First-principles data

r2SCAN+rVV10 predicts that the added Y atom (originally bonded to 6 F) carrying 3 CH3 (the surface has 3 F fewer) on YF3(010) with one added YF3 unit (1.66 nm² cell) has a Bader partial charge on the yttrium atom of 2.14 e, a summed ligand Bader charge of -1.96 e, an outward displacement of the Y atom of -0.02 Å, a shortest surface bond of the Y atom of 2.27 Å and a number of surface atoms still bonded to the Y atom of 3.
r2SCAN+rVV10 predicts that a top Y atom (originally bonded to 3 O and 3 F) carrying 2 HCOO (the surface has 2 F fewer) on fluorinated bixbyite Y2O3(111), with 3.1 F per nm² (1.94 nm² cell) (remark: a state may be metastable) has a Bader partial charge on the yttrium atom of 2.22 e, a summed ligand Bader charge of -1.66 e, an outward displacement of the Y atom of -0.07 Å, a shortest surface bond of the Y atom of 2.16 Å and a number of surface atoms still bonded to the Y atom of 4.
r2SCAN predicts that aluminum-site yttrium (Y_{Al}) in Al7 B1 N8 in No. 8 (chemically ordered alloy, 4b site, 4 N neighbors, mean bond length 1.90 Å) (remark: this charge state isn't settled) has a Bader charge of the Y atom in charge state -2 of 1.83 e.